First-principles data

crystal, space group, case, method, remark, result
2H-TaS₂, P6₃/mmc, "sheet, layer count 1", r²SCAN+D3(BJ), -, formation energy -1.2 eV atom⁻¹
MnFeCo, Fmm2, "(100)-oriented surface, slab thickness = 6.8 Å", DFT (PBEsol), doubtful, magnetization M 2.1 μB per atom